Computed values

| crystal | symmetry | theory | result |
|---|---|---|---|
| SmNiB4 | I4/mmm | DFT (r2SCAN) | ε2^inter(3 eV) 9.7; ε2^inter(5 eV) 7.4 |
| Ca3TlN | Pm-3m | DFT (r2SCAN) | DOS(EF) (with SOC) 0.55 per eV per atom |